Simulation summary

Ba₃RhN₃ (space group No. 176) by r²SCAN+rVV10 → site magnetic moment (max.) 0.21 μ_B, magnetic polarization J 0.09 T, absolute DOS spin polarization at E_F 62 %
SbTe₂ (space group No. 164) by DFT (PBEsol) → magnetic moment 0.0 μB per atom
LuYS₂ (space group No. 123) by r2SCAN meta-GGA → electrical resistivity of a square nanowire 8 nm wide at room temperature (r2SCAN) 35.1 μΩ·cm
Rb₃Nb₂O₆ (space group No. 139) by anisotropic Eliashberg theory in PBEsol → anisotropic Eliashberg T_c 0.3 K